DFT results

## a-InGaZnO (In:Ga:Zn = 1:4:1), O atom (bonded to 1 In and 2 Ga; 3.85 Å from the defect) at an O vacancy (charge +2; the missing O was bonded to 2 Ga and 1 Zn; nearest metals Zn at 2.0 Å, Ga at 2.3 Å, Ga at 2.6 Å, In at 3.0 Å and Ga at 3.7 Å)
DFT-r2SCAN results
remark: such values missed their lab check; a learned potential made the glass; includes a lasting rearrangement of the glass
¹⁷O quadrupolar coupling constant C_Q: 2.77 MHz
ηQ: 0.57

## calcium- and hafnium-codoped wurtzite AlN, with 16.7% and 16.7% of cation sites occupied, respectively, film orientation (0001), biaxial strain +3%, one Al₃₂Ca₈Hf₈N₄₈ SQS, switching path: uniform, via layered hexagonal
r²SCAN+rVV10 results
saddle-point volume per cation site: 22.49 Å^3
transition-state c/a ratio: 1.325
calculated band gap (at the transition state): 1.2 eV

## bare (0001) face of beta-Si₃N₄, surface N atom (bonded to 2 Si, and to Si of the adsorbate; 0.2 Å below the adsorbate-free surface's top heavy atom) beside reacted SiH2(NEt2)2 (split into C8H21N2Si (on N and Si) and H (on Si)), at a coverage of 0.67/nm²
HSE06 ΔSCF on r²SCAN+rVV10 geometries results
remark: its lab check passed, but had no case like this; the surface is metastable, as it has a lower form; other products may be lower
N 1s binding energy (referenced to the vacuum level of the adsorbate-free surface, calibrated to one measured line): 403.36 eV
N 1s CLS relative to the substrate component: 0.70 eV

## Ge(100)-(2×1) with one OH and one H coadsorbed on each dimer in a non-alternating arrangement along the row, surface O atom (bonded to Ge, and to Zr of the adsorbate; level with the adsorbate-free surface's top heavy atom) beside the adsorbed product of the step O-H* + ZrCp(NMe2)3 → O-Zr(C5H5)(NMe2)2* + HNMe2, at a coverage of 0.78/nm²
PBEsol ΔSCF on r²SCAN+rVV10 geometries results
remark: its lab check passed, but had no case like this; the product may have lower forms
O 1s binding energy (referenced to the vacuum level of the adsorbate-free surface, calibrated to one measured line): 534.75 eV

## Y diffusion along the Σ11 symmetric tilt grain boundary of fcc Ir with boundary plane (113) and tilt axis [1-10]
DFT-r2SCAN results
remark: this method missed its lab check
ΔE_seg (reference: most stable solute site in bulk Ir, negative = segregation favored): -1.31 eV

## CH₂CH(CH₂)O* + O* → CH₂CH(CH)O* + OH* step on the (111) surface of Pt
harmonic transition-state theory on RPBE//rev-vdW-DF2 results
log10 of the forward rate constant in s⁻¹ at 200 °C, per site at unit coverages: -0.3
log10 of the forward rate constant in s⁻¹ at 300 °C, per site at unit coverages: 2.0
log10 of the forward rate constant in s⁻¹ at 400 °C, per site at unit coverages: 3.7
log10 of the reverse rate constant in s⁻¹ at 300 °C, per site at unit coverages: 6.7

## bare Mo(110) surface, surface Mo atom (bonded to 10 Mo, and to C of the adsorbate; level with the adsorbate-free surface's top heavy atom; one of 3 alike) beside intact adsorbed CoCp2, at a coverage of 0.89/nm²
r²SCAN+rVV10 results
remark: partly dissociated, with a bond stretched by over 18%
d_min(Mo–Mo): 2.68 angstrom
length of the longest molybdenum–molybdenum bond: 3.18 angstrom
bond length between surface Mo and adsorbate C: 2.16 angstrom

## amorphous-phase Mo₆₀N₁₅O₂₅, melt-quenched, static structure
r²SCAN + Kubo-Greenwood on PBEsol geometries results
remark: this method missed its lab check on glasses; a learned potential made the glass
resistivity at 0 K: 248 uOhm cm

## a-InGaZnO (In:Ga:Zn = 3:1:1), nearest metal to an H on metal at an O vacancy holding two H (charge 0)
LAK on r²SCAN geometries results
remark: such values missed their lab check, which had only other elements; a learned potential made the glass; some sites aren't minima in HSE06
mean abs(C_Q) of ¹¹⁵In over 6 sites where the atom is In: 247 MHz
unsigned quadrupolar coupling C_Q of the ¹¹⁵In nucleus, lowest value among 6 sites where the species is In: 124 MHz
largest ¹¹⁵In NMR quadrupolar coupling magnitude C_Q among 6 sites where the atom in question is indium: 363 MHz
site-to-site variation in the absolute ¹¹⁵In quadrupole coupling constant C_Q (1σ, 6 indium sites): 95 MHz

## molybdenum monocarbide (MoC) (P-6m2), Zr in solid solution, chemical-potential range limited by precipitation of the pure elements or by vacancies forming spontaneously, without other compounds as competing phases
PBEsol on r²SCAN geometries results
remark: the same calculation in r2SCAN missed its lab check
activation energy for Mo-vacancy-mediated diffusion at equilibrium under Mo-rich conditions, referenced to the most stable site: 8.94 eV
C-rich equilibrium activation enthalpy of diffusion via V_Mo, with its most stable site as the zero of energy: 8.49 eV

## purple gold (AuAl₂) (Fm-3m), phosphorus diffusing interstitially, P_Au at rest (Au ejected), p(P2) = 1 bar, infinite dilution, compound formation suppressed
r²SCAN + harmonic transition-state theory results
remark: not checked against measurements; the lowest interstitial has a host atom off its site, which may take a high barrier to reach; in the undisturbed crystal it would dissolve less, bind to vacancies more strongly and perhaps move faster; reaching this path from the most stable site may cost more
log10 permeability in atoms/(m·s) at 100 °C: -7.4
log10 permeability in atoms/(m·s) at 400 °C: 4.1
log10 permeability in atoms/(m·s) at 800 °C: 9.6

## zinc-blende GaAs (F-43m), W on Ga's site, charge +1, spin 1, about Td symmetry, nucleus: As with 1 W at 2.46 Å and 3 Ga at 2.49 Å, 2.46 Å from the atom with the most spin, mean of 4 alike
PBEsol on HSE06 geometries results
remark: the isotropic part lacks core polarization; in a test radical the isotropic part was over 25% off the all-electron value
isotropic part of the ⁷⁵As hyperfine interaction: -28.4 MHz
⁷⁵As anisotropic hyperfine constant b (A∥ = a + 2b): -4.03 MHz

## Si(110)/SiO₂/HfO₂ stack, O atom (bonded to 1 Si at 1.62 Å and 1 Hf at 2.06 Å with an angle of 137°; 2.1 Å from the defect's centre; 0.3 Å into the amorphous HfO2 from the SiO2/HfO2 interface nearest the channel's upper face) at an O vacancy (charge +2; 0.9 Å into the amorphous HfO2 from the SiO2/HfO2 interface nearest the channel's upper face) in a stack
HSE06 ΔSCF results
remark: atoms' shifts narrowly missed their lab check; one small model of the interface; includes a wider rearrangement of the stack; includes this model's interface dipole
O 1s core-electron binding energy (CEBE) minus its mean inside the amorphous SiO₂ on the channel's top face without the defect: -0.74 eV

## rhodium interstitial in amorphous ZnSnO₃, q = -1 e, Fermi level in mid-gap, arithmetic mean over the global-minimum sites of the cells
DFT-r2SCAN results
remark: not checked against measurements; a learned potential made the glass; charge or spin leaves the guest in some cells
incorporation energy with respect to bulk Rh: 2.60 eV
dissolution energy with respect to a free Rh atom: -2.81 eV

## outward diffusion of F at the Si-terminated NiSi2(111) surface, the most weakly bound atom of an adsorbed layer of 9.8 F atoms/nm² (5 per cell), with the others left on the surface, from its most stable site up to 2.58 Å deep to that on the surface
RPBE on rescaled rev-vdW-DF2 geometries results
remark: not checked against measurements; the saddle leads to a state with another adatom moved; not the effective barrier, as the route passes a lower minimum that would trap the atom
saddle-point energy relative to the initial site, ZPE not included: 0.00 eV

## bare ZrN(100), ordered monolayer of the amine C6H7N (R-NH2 → RNH2*, R = phenyl)
optB88-vdW on rev-vdW-DF2 geometries results
remark: this kind of calculation missed its lab check
packing density with the lowest energy per molecule among 3.18, 3.82 and 4.77: 3.18 molecules/nm²

## polar orthorhombic Hf₀.₅Zr₀.₅O₂(001) thin film (space group Pca2_1) with silicon-terminated CoSi₂(001) top and bottom electrodes shorted together, 8 cation planes thick, ordered alloy, fluorite-type CoSi2 strained to fit the film, abrupt single-domain model, polarization counted from cubic fluorite, with 1/2 O added for each outermost cation at its top interface
TASK on r²SCAN+rVV10 geometries results
remark: not checked against measurements; the electrode is strained by up to 5.1%
difference in average electron barrier height of the two interfaces (polarization up minus down): -0.98 eV

## argutite (germanium oxide), scandium at the germanium position
DFT-r2SCAN results
shortest Sc–O separation, defect charge 0: 1.95 angstrom
off-center displacement of Sc (charge state 0): 0.14 angstrom
shortest Sc–O separation, defect charge -1: 2.02 angstrom
off-center displacement of Sc (charge state -1): 0.00 angstrom

## amorphous In-Zn oxide (In:Zn = 1:2), O atom (of a hydroxyl; neighbours In at 2.09 Å (which has 5 O), In at 2.17 Å (6 O); H at 0.980 Å; 0.98 Å from the defect) at interstitial H (charge +1; as a hydroxyl; nearest metals Zn at 2.3 Å, In at 2.6 Å, In at 2.8 Å, In at 2.9 Å and Zn at 3.2 Å), 1 eV broadening, energy scale calibrated to ZnO's measured peak
r²SCAN with half a core hole results
remark: such values missed their lab check; a learned potential made the glass
O K-edge XANES onset energy at σ = 0.25 Mb: 533.28 eV
O K-edge XAS centroid (528–548 eV): 539.72 eV
O K-edge XANES peak energy (peak 1 of 2): 536.1 eV
absorption peak position E_peak at the O K edge (peak 2 of 2): 539.7 eV

## the aqueous cleavage of the Si-N bond of Si(NH2)2(OH)-NHSiH3 (a cluster model of silicon nitride) by water, 4 further explicit waters, in pure water, associative path
r²SCAN-D4/SMD//B3LYP-D4 results
remark: this method missed its lab check
relative Gibbs energy of the pre-reactive complex (25 °C, separated reactants as zero): 5.6 kJ/mol
G_rel of the 1st TS (forming Si–O bond, 25 °C, zero at separated reactants): 46.7 kJ/mol
free energy of intermediate 1 (adduct) at 25 °C with respect to the separated reactants: 41.6 kJ/mol
Gibbs free energy change from the isolated reactants to the second transition state (involving 2 H transfers) at 25 °C: 36.5 kJ/mol
G_rel of intermediate 2 (adduct, 25 °C, reference: reactants at infinite separation): -13.5 kJ/mol
Gibbs free energy of TS3 (H transfer) relative to the separated reactants at 25 °C: 16.8 kJ/mol

## low quartz (silicon dioxide), boron–potassium defect pair (B_Si–Kᵢ), global-minimum configuration found for each charge state
DD-r²SCAN results
remark: depends on the cell's size; not checked against measurements
defect relaxation volume for q = 0: 25.3 Å^3
biaxial strain coefficient of the formation energy, (001) plane, tensile strain positive, charge state q = 0: -135 meV/%
lowest slope of formation energy vs. tensile strain among defect orientations, uniaxial stress along [100], charge 0: -109 meV/%
rate of change of the formation energy with uniaxial-stress tensile strain along [100], q = 0, highest value over orientations: 3 meV/%

## barium interstitial in amorphous Si₂N₂O, charge state q = 0, lowest-energy site per supercell, averaged over supercells
DFT-r2SCAN results
remark: a learned potential made the glass; the guest binds to a flaw of the glass in some cells
spin moment of the whole cell (N↑ − N↓): 0.0 Bohr magnetons

## fluorine-terminated m-HfO₂(001) with a bridging F density of 7.6 nm⁻², O atom (bonded to Ru; one of 3 alike) of intact adsorbed RuO4, at a coverage of 0.95/nm²
HSE06 ΔSCF on r²SCAN+rVV10 geometries results
remark: its lab check passed, but had no case like this; one of several forms of this termination; the surface is metastable, as it has a lower form; less sure, as electrons probably drifted into a level that the hole pulls down
O 1s binding energy (referenced to the vacuum level of the adsorbate-free surface, calibrated to one measured line): 538.46 eV
O 1s CLS relative to the substrate component: 1.98 eV

## amorphous In-Ga-Zn oxide (In:Ga:Zn = 4:2:3), Ga atom (neighbours O at 1.82 and 1.97 Å; H at 1.68 Å; nearest metal Zn at 2.76 Å; 1.68 Å from the defect) with the most spin in its sphere at an O vacancy holding one H (charge 0; as H on metal; the missing O was bonded to 1 In, 1 Ga and 1 Zn; nearest metals Ga at 2.1 Å, Zn at 2.2 Å, In at 2.5 Å, Zn at 3.0 Å and Zn at 3.5 Å)
HSE06 on r²SCAN geometries results
remark: a learned potential made the glass; it may ionize in a larger cell; this form is never the stable one in HSE06
s-projected atomic spin population (PAW sphere): 0.147 electrons
atomic p spin population (PAW sphere): 0.124 electrons
d-orbital spin population in the atom's PAW sphere: 0.002 electrons

## PtAl (P2₁3), free-standing (100) slab, 0.73 nm thick,, 6 atomic layers, both surfaces ending in Al/Pt, truncated 0.92 Å above the next Al/Pt layer, ordered top-side O adsorbate layer, 4.2 × 10¹⁴ atoms/cm²
DFT-r2SCAN results
adsorbate height h_O measured from the film's topmost atom: 0.78 angstrom
shortest O–Al adsorbate–substrate distance: 1.78 angstrom
shortest O–Pt adsorbate–substrate distance: 2.13 angstrom

## Cl transfer to the surface (WCl₆* → WCl₅* + Cl*) on the Si-terminated (112) slab of tetragonal WSi₂ with a preadsorbed W layer of 18.5 atoms nm⁻², surface cell area 1.24 nm²
RPBE//rev-vdW-DF2 results
remark: the layer is metastable; only an estimate, as no saddle converged; the clean surface's value is doubtful; it binds differently on the clean surface
ΔEa,app (covered − clean), with gas-phase reference states: -2.63 eV

## InGaZnO₄ in the amorphous state, reaction Ga-O + H2O → Ga-OH + H-O of one molecule with one Ga-O bond, mean of representative bonds, n = 3
r²SCAN on r²SCAN+rVV10 geometries results
remark: barely checked against measurements; a learned potential made the glass; probably about 0.2 eV too low, to judge by coupled cluster on molecules; the search is unsure in glasses with a metal; many such bonds gave no path; at some sites the attacked bond doesn't fully break; at some sites it includes a lasting rearrangement of the glass; at some sites a higher saddle may lie on the way
transition-state energy relative to the gas-phase molecule and pristine glass: 1.51 eV

## N on O's site near the interface of monoclinic HfO2(001) on amorphous SiO2, 0.5 Å inside m-HfO₂ from interface #2, site bound to 2 Hf plus 1 Si
DFT-HSE06 results
remark: one site in one model; involves a charge at which the stack's own anions bond to each other; this method missed its lab check
vertical charge-transition level from +2 to +1, measured from the m-HfO₂ valence-band maximum: 2.31 eV
E_relax after vertical transition (+2 → +1): 1.36 eV
configuration coordinate displacement ΔQ for the +2/+1 transition: 3.3 amu^½ Å

## zircon-type ZrSiO₄, yttrium at the zirconium position, overall spin moment 1 μB when the defect charge is 0, 0 μB when it is -1
DFT-HSE06 results
remark: depends on the cell's size; such values missed their lab check
lattice relaxation energy in charge state 0, starting from the relaxed structure of charge state -1: 0.48 eV
mean number of phonons emitted (Huang–Rhys factor) on relaxing in charge state 0 from the charge -1 geometry: 9.3
energy of the effective phonon mode at charge 0, 1D configuration coordinate for the 0/-1 transition: 30 meV
lattice relaxation energy in charge state -1, starting from the relaxed structure of charge state 0: 1.65 eV
mean number of phonons emitted (Huang–Rhys factor) on relaxing in charge state -1 from the charge 0 geometry: 39
energy of the effective phonon mode at charge -1, 1D configuration coordinate for the 0/-1 transition: 38 meV

## the reaction Sc(Me-amd)Cp2* → Sc(Me-amd)(Cp)* + (Cp)* on Al/Sc-terminated Al3Sc(111) precovered with 2.5 CH3CH(CH2)CH3 per nm², 2.03 nm² cell, Me-amd: N,N'-dimethylacetamidinate
r²SCAN+rVV10//rev-vdW-DF2 results
remark: the same calculation in rev-vdW-DF2 missed its lab check on clean surfaces' barriers; the barrier may be far too high, as the path may not begin at the reactant's lowest pose; the barrier may be far too high, as the top wasn't joined to the reactant; any barrier to entering the layer is left out; no saddle, as the path falls straight to the products
barrier along the proposed path, relative to the gas-phase reactant: 0.04 eV

## hydroxylated MgO(111) with 13.1 bridging OH groups per nm², band of the rock of CH3 bonded to N (mixed with the antisymmetric N-C stretch of CH3 bonded to N; the 3rd highest in wavenumber of 3 such; 6 modes per cell) at the reacting site after the step O-H* + Hf(NMe2)4 → O-Hf(NMe2)3* + HNMe2, cell area 0.9 nm²
DFT-PBEsol results
remark: not checked against measurements; the product may have lower forms; rough, from few k-points
IR intensity per cell summed over both in-plane directions: 9.2 km/mol

## β-ZrF₄(-111) surface, ligand transfer F* + HCOOH → HCOO* + HF, which hands HCOO to a top Zr atom (originally bonded to 6 F), 1.80 nm² surface cell
r²SCAN+rVV10 results
remark: the saddle may be that of another motion
QTAIM charge of the reacting Zr atom in the transition state: 2.87 e
QTAIM charge of the reacting F atom in the transition state: -0.74 e
QTAIM charge of the reacting H atom in the transition state: 0.75 e